## Sr$_{3}$SiO$_{5}$ (I4/mcm), (100) facet, outermost layer Sr, subsurface 2 O, from the bulk band edges
DFT (r2SCAN) results
ionization energy: 3.70 eV

## SnNbS$_{2}$ (P6$_{3}$/mmc), (10$\bar{1}$1) facet, outermost layer Sn, subsurface S and, on the other side, outermost layer S, subsurface S and Nb
DFT (r2SCAN) results
mean surface energy: 1.05 J/m²
mean tensile surface stress averaged over directions: 0.0 N/m